Computed values

A15 V3Pt (space group Pm-3n), Zr substituting for V, 1 in 24 / DFT-r2SCAN / substitution energy E_sub: 0.42 eV
1T-tantalum disulfide, Pb_Ta defect, 1 out of 18 / optB88-vdW (remark: doubtful: it includes the strain energy of another functional's geometry) / substitution energy E_sub: 3.97 eV
ZrTaC2 (space group R-3m), V substituting for Zr, 1 in 8 / BEEF-vdW (remark: doubtful: it includes the strain energy of another functional's geometry) / substitution energy E_sub: 1.73 eV
Ga2SeTe2 (space group Cc), As_Se defect, 1 out of 6 / PBEsol+D3 (remark: doubtful: it includes the strain energy of another functional's geometry) / substitution energy E_sub: 1.48 eV
La3AlN (space group R-3m), O substituting for N, 1 in 7 / MACE-MPA-0 (machine-learned potential) / substitution energy E_sub: -3.17 eV
Ta4GaTe4Se4 (space group F-43m), Pb_Ga defect, 1 out of 4 / DFT-HSE06 / substitution energy E_sub: 2.06 eV
ScRh4Ga3 (space group R-3m), Ni_Rh defect (8-fold site), 1 out of 16 / DFT-PBEsol / substitution energy E_sub: 0.92 eV
Zr3Zn3N (space group Fd-3m), Ti_Zr defect, 1 out of 12 / DFT-r2SCAN / substitution energy E_sub: 0.25 eV
MnFe2Si (space group Fm-3m), Mg substituting for Si, 1 in 8 / PET-OMat-S (machine-learned potential) / substitution energy E_sub: 2.41 eV
Ti3Mo13 (space group Amm2), vanadium atom occupying a molybdenum lattice site (site 6 of 7), 1 out of 26 / DFT-PBEsol / substitution energy E_sub: -0.02 eV
W4Mo (space group I4/m), Pb_Mo defect, 1 out of 5 / DFT (LDA) (remark: doubtful: it includes the strain energy of another functional's geometry) / substitution energy E_sub: 3.12 eV
Pt3SeS5, Sb_Pt defect (next to 6 S) in a sheet, 1 out of 9 / vdW-DF2 (remark: doubtful: it includes the strain energy of another functional's geometry) / substitution energy E_sub: 0.89 eV